Simulation summary

r2SCAN gives triclinic Na₁₂Nb₄O₁₇ [P1] a net moment of 0.00 μB per atom.